{"formula": "magnesium zirconium oxide MgZrO3", "sg": "P4mm, No. 99", "xc": "DFT (LDA)", "lowest Γ-point phonon frequency excluding acoustic modes (imaginary reported as negative) [1/cm]": 43.67, "orientationally averaged electronic relative permittivity εr,∞": 4.021, "zero-frequency electronic refractive index (directional average)": 2.005, "birefringence (ne − no)": -0.005}
{"formula": "lithium calcium bismuth oxide LiCa2BiO4", "sg": "P4/mmm, No. 123", "xc": "MACE-MPA-0 (machine-learned potential)", "lowest Γ-point phonon frequency excluding acoustic modes (imaginary reported as negative) [1/cm]": -206.5}